According to DFT (PBEsol), trilithium niobate (space group C2/m) has a bulk modulus of 99 GPa.